Ba1 Tl2 (P6$_{3}$/mmc) (+1% biaxial strain in the (0001) plane) was studied in DFT (LDA), where its energy relative to the unstrained cell equals 1.789 meV/atom and its mean in-plane stress, positive in tension equals 0.872 GPa.
La5 O9 Y1 (P3m1) (-1.2% biaxial strain in the (0001) plane) was studied in DFT-PBE, where its energy relative to the unstrained cell equals 3.477 meV/atom and its mean in-plane stress, positive in tension equals -2.830 GPa.